Computed values

Crystal, Space group, System, Theory, Remark, Result
4H-SiC, "P63mc, hexagonal", Ga–Ti complex (Ga_Si–Ti_Si), r²SCAN, -, "binding energy Eb (Ga_Si^{0} + Ti_Si^{0} ⇌ (Ga_Si-Ti_Si)^{0}, positive if bound) 0.02 eV; binding energy Eb (Ga_Si^{1-} + Ti_Si^{0} ⇌ (Ga_Si-Ti_Si)^{1-}, positive if bound) 0.06 eV"
BaCaO2, Pnma, "Li on Ca's site, in the growth that favours it most", r2SCAN with HSE06 band edges, further charges may be stable, formation energy ΔEf with the Fermi level at the center of the bandgap -0.28 eV
ZnSe, -, "interstitial P (P_i) diffusion, q=-1", r²SCAN, -, ΔEm for 3D migration 0.78 eV
hexagonal Rb2S2, "P-62m, hexagonal", "As-on-S substitution, Wyckoff position 4h (1/3, 2/3, 0.18)", HSE, -, (1+/0) thermodynamic transition level above the valence band edge 0.66 eV; (1+/0) thermodynamic transition level below the conduction band edge 2.02 eV; (0/1−) thermodynamic transition level above the valence band edge 2.11 eV; (0/1−) thermodynamic transition level below the conduction band edge 0.57 eV
Ta2PdS6, C2/m, "Cl on S's site, site 4i at 0.34 0 0.46", HSE, -, (1+/0) thermodynamic transition level above the valence band edge 0.29 eV; (1+/0) thermodynamic transition level below the conduction band edge 0.02 eV
Sc2CF2, P-3m1, C on F's site, r2SCAN+rVV10 with HSE06 band edges, further charges may be stable, luminescence band width at room temperature for capture of an electron by the defect with charge +2 0.40 eV
orthorhombic SrCuScSe2S, "Cmcm, orthorhombic", "F-on-S substitution, under the most favorable growth conditions for the defect", r2SCAN with HSE06 band edges, further charges may be stable, formation energy ΔEf with the Fermi level at the center of the bandgap 1.51 eV
rhombohedral Ca4ZnSn2(10-11) surface, "R-3m, rhombohedral", "Ca-terminated, with Sn, Ca and Zn beneath", r²SCAN, -, scalar surface stress ½ Tr f (positive if tensile) 0.6 N/m